Computed values

elpasolite Cs₂NaBiBr₆
functional: DFT-HSE06
calculated band gap: 3.9 eV

LiGeBr₃ [Pnma, orthorhombic]
functional: DD-RSH-CAM with spin-orbit coupling
calculated band gap: 4.8 eV